* BiGaIn2P2 [No. 156]: LDA (remark: doubtful: it includes the strain energy of another functional's geometry) heat of formation -0.12 eV/atom
* Hf4Si8Ta3Ti [No. 25]: r2SCAN+D3(BJ) heat of formation -0.40 eV/atom